Computed values

Compound  Case  Theory  Remark  Result
the aqueous cleavage of the Si-H bond of SiH(SiH3)2-H (a cluster model of silicon) by F⁻  1 further explicit water, etchant at 1 mol/L, associative path  ωB97M-V/C-PCM//B3LYP-D4  this method missed its lab check; with so few waters the separated reactants lie too high, so the etchant seems too reactive  complexation free energy at 25 °C (reactant complex minus separated reactants) 18.9 kJ mol⁻¹; ΔG_TS1 relative to the sum of the isolated reactants (Si–F bond making, T = 25 °C) 25.2 kJ mol⁻¹; free energy of the adduct intermediate relative to the isolated reactants at 25 °C 8.7 kJ mol⁻¹; free energy of the Si–H cleavage/H-transfer transition state TS2 at 25 °C relative to the reactants at infinite separation 88.8 kJ mol⁻¹; relative free energy of the product complex (PC) at 25 °C, with the sum of the isolated reactants set to zero -41.2 kJ mol⁻¹
oxidation of the silicon–hydrogen bond of SiH3-H with H2O2 in aqueous medium  microsolvated by 3 additional waters, 1 mol/L etchant, concerted oxidation  ωB97M-V/SMD//B3LYP-D4  this method missed its lab check  complexation free energy at 25 °C (reactant complex minus separated reactants) 24.6 kJ mol⁻¹; transition-state free energy relative to infinitely separated reactants at 25 °C (Si–O and H–O bonds form as Si–H and O–O bonds break) 141.4 kJ mol⁻¹; relative free energy of the product complex (PC) at 25 °C, with the sum of the isolated reactants set to zero -400.9 kJ mol⁻¹